BEEF-vdW on rev-vdW-DF2 geometries predicts that an ordered monolayer of the phosphonic acid C6H7O3P (R-PO(OH)2 → RPO3* + H2, R = phenyl) on unmodified copper (111) (5.21 × 10¹⁴ molecules/cm², 2 per cell) (remark: not checked against measurements) has a work function Φ of the uncoated substrate of 4.99 eV.